Formula  Space group  System  Theory  Lattice thermal conductivity along c at 300 K by the Boltzmann equation in HSE06 [W/(m K)]
Ag3In2GaSe6  C2  temperature: 300  HSE06  1.18